Simulation summary

reaction Ru(CH3)Cp(CO)2* → Ru(CH3)(CO)2* + (Cp)* on Ru(0001) | rev-vdW-DF2 (remark: this method puts whole depositions too far uphill) | reaction energy with each species adsorbed separately -0.98 eV
a-Al2O3 slab with 7.2 surface OH per nm², inhibitor layer of HCOOH (bound by HCOOH + OH* → CHO2* + H2O), cell footprint 1.11 nm² | ωB97M-V//r2SCAN+rVV10 (remark: r2SCAN+rVV10 missed its lab check on layers' densities and losses; one patch of a glass that a learned potential made; sensitive to the site; the slab has a lower form) | saturation packing density, limited by available sites or by a loss of over 0.8 eV in energy gain relative to the first molecule 4.5 molecules per nm²
Ga2O3 in the amorphous state, Ga atom (with a share of the trapped electrons; neighbours O at 1.92, 1.97, 2.00 and 2.10 Å; nearest metal Ga at 2.43 Å; 5.37 Å from the defect) at interstitial H (charge -1; as a hydroxyl; nearest metals Ga at 2.4 Å, Ga at 2.4 Å, Ga at 2.5 Å, Ga at 2.8 Å and Ga at 3.2 Å) | r2SCAN ΔSCF (remark: not checked against measurements; a learned potential made the glass; metals trap two of the electrons, and in HSE06 such forms are almost never as stable as charge +1; includes a lasting rearrangement of the glass; without the cell's charged background, about 0.2 eV higher per unit of positive charge) | Ga 2p binding energy relative to the average for gallium in the defect-free film -0.78 eV
α-AlF3(01-12) at its fivefold-coordinated site, reaction Al* + 3 F* + 2 Hacac(g) → Al vacancy + AlF(acac)2(g) + 2 HF(g) at a top Al atom (originally bonded to 5 F), simulation cell with a 1.92 nm² cross-section parallel to the surface | RPBE//r2SCAN+rVV10 (remark: r2SCAN+rVV10 missed its lab check on which materials etch) | ΔE_rxn per atom removed (overall reaction) 2.72 eV
Si, C–Pt defect pair (C_i–Pt_Si), charge -1, spin 1/2, about Cs symmetry, nucleus: Pt with 5 Si at 2.35 to 2.51 Å, part of the defect, 3.47 Å from the atom with the most spin | PBEsol on HSE06 geometries (remark: another electronic state than HSE06's) | site spin magnetisation (Voronoi-cell integration) 0.091 electrons
β-Si3N4 in P63/m, Bi-on-Si substitution (Bi_Si), total magnetic moment 1 μB for q = -2 and 0 μB for q = -3 | DFT-r2SCAN (remark: it has rearranged away from the named sites; one vibration describes it poorly; such values missed their lab check) | electron–phonon coupling strength (Huang–Rhys factor) in charge state -2, from the geometry of charge state -3 32 | 1D effective phonon energy ħΩ, charge -2, -2/-3 CCD 39 meV | electron–phonon coupling strength (Huang–Rhys factor) in charge state -3, from the geometry of charge state -2 19 | 1D effective phonon energy ħΩ, charge -3, -2/-3 CCD 39 meV | spectral width of the emission at T = 0 K (h⁺ capture, initial q = -3) 0.47 eV
Pt2Ta in Cmcm, r2SCAN-optimized geometry, lattice parameters a > b > c | LAK + Boltzmann transport with a constant mean free path (remark: the same calculation in r2SCAN missed its lab check) | low-field Hall coefficient R0 for H ∥ a at T = 295 K 2.56 ×10⁻¹⁰ m³/C | ordinary Hall effect (OHE) coefficient in a weak b-axis magnetic field at 295 K (negative for electrons) 0.164 ×10⁻¹⁰ m³/C | ordinary Hall resistivity per unit field ρH/B at 295 K for weak B along c (negative for electron-like conduction) 0.962 ×10⁻¹⁰ m³/C | low-field ordinary Hall constant at 295 K, averaged over field directions (positive if hole-like) 1.23 ×10⁻¹⁰ m³/C
interstitial O in a stack of monoclinic ZrO2(010) between TiN(001) electrodes, 4.1 Å inside the electrode from interface 1, 9.2×10¹³ per cm² | LAK (remark: one site in one model; the defect moves or rebonds away from this site; only metastable here) | net Bader charge of the O atom -1.46 e
surface reaction (CH3)2NNH2(a) → CH3N(CH3)NH(a) + H(a) on the N termination of ε-TaN(10-11) | harmonic transition-state theory on optB88-vdW//rev-vdW-DF2 (remark: the same calculation in rev-vdW-DF2 missed its lab check on barriers) | log10 kf(200 °C) in s⁻¹ 9.7 | log10 kf(300 °C) in s⁻¹ 10.2 | log10 kf(400 °C) in s⁻¹ 10.6 | log10 kb (s⁻¹ per site, unit coverages) at 300 °C -3.0 | common logarithm of the reaction probability per molecule striking the surface from the gas at 300 °C 0.0
amorphous Si2N2O with 1.7 NH2, 3.4 OH and 3.4 NH per nm², reaction Mo(CO)6 → Mo(CO)5* + CO, 1.18 nm² cell, gas at 10 Pa | transition-state theory on HSE06-D3(BJ)//r2SCAN+rVV10 (remark: r2SCAN+rVV10 missed its lab check on sticking probabilities; its edge-sharing tetrahedra may be unusually reactive; one patch of a glass that a learned potential made; the slab has a lower form) | log10 of the net rate per site in s⁻¹ at 150 °C, for this reaction in the absence of competing ones -6.9 | log10 of the net rate per site in s⁻¹ at 250 °C, for this reaction in the absence of competing ones -5.6 | log10 of the net rate per site in s⁻¹ at 350 °C, for this reaction in the absence of competing ones -4.7 | log10 of the net rate per site in s⁻¹ at 450 °C, for this reaction in the absence of competing ones -4.0
amorphous In-Ga-Zn-O (In:Ga:Zn = 5:1:6), O atom (bonded to 3 In and 1 Zn at 1.92 to 2.33 Å), melt-quench model no. 4, without defects | LAK on r2SCAN geometries (remark: such values missed their lab check; a learned potential made the glass) | ¹⁷O quadrupolar coupling constant C_Q -2.09 MHz
dissociation of adsorbed SiClOH into adsorbed OH and SiCl on the Si-terminated Mo3Si(110) surface | harmonic transition-state theory on RPBE//rev-vdW-DF2 | log10 kf(200 °C) in s⁻¹ 9.5 | log10 kf(300 °C) in s⁻¹ 10.1 | log10 kf(400 °C) in s⁻¹ 10.6 | log10 kb (s⁻¹ per site, unit coverages) at 300 °C 9.4